PBEsol predicts that tungsten chromium silicide (WCrSi₄) [C2/m] has a minimum distance between any two atoms of 2.512 Å.